HSE run on a-HfO₂/a-InGa₃Zn₂O₈ stack, O atom (bonded to 2 Ga at 1.96 to 1.99 Å, 1 In at 2.07 Å and 1 Zn at 2.15 Å; 4.0 Å from the defect's centre; 2.6 Å into the amorphous InGa3Zn2O8 from the interface) at an O vacancy with 2 N in place of 2 O beside it (charge 0; 0.2 Å into the amorphous InGa3Zn2O8 from the interface) in a stack (remark: one small model of the interface; includes a wider rearrangement of the stack; atoms move off their sites) finished: IAO partial charge on O in the ground state = -0.86 e